DFT results

Calculations on Sc4AuZn3 (P4/mmm) with r²SCAN+SOC yield a mean density of states in a window of roughly ±0.4 eV centred on E_F of 0.651 states/eV per atom. With HISS, we obtain for the neutral S vacancy (3-fold site) in CaHf4S8 (R-3m) (periodic cell with 26 atoms) a mean density of states in a window of roughly ±0.4 eV centred on E_F of 0.314 states/eV per atom.